| crystal | case | theory | remark | mean differential reaction energy over the range from zero to this coverage [eV] | average ΔE of reaction over the coverage range from 1.1 per nm² to the present coverage [eV] |
|---|---|---|---|---|---|
| Nb(110) surface carrying 3.3 adsorbed oxygen atoms per nm², with no termination before adsorption | reaction 1/2 O2(g) → O(surface), 0.92 nm² slab cell | rev-vdW-DF2//r2SCAN+rVV10 | r2SCAN+rVV10 missed its lab check | -4.98 | -5.03 |